GW (G0W0 from r2SCAN) run on (H3O)MgF3·6H2O (R3) finished: calculated band-gap energy = 10.34 eV
HSE06 hybrid DFT run on orthorhombic Y2O3 (Pbcn) finished: calculated band-gap energy = 5.96 eV; vs lab value: Y2O3 (Ia-3): band gap 5.8 eV